First-principles data

| compound | space group | system | theory | magnetic moment per atom [μB per atom] |
|---|---|---|---|---|
| CoSSe | Pmn2₁ | - | PBEsol | 0.07 |
| Mo₂Se₄Te₄TiV | P3m1 | 1:1 superlattice | LDA | 0.06 |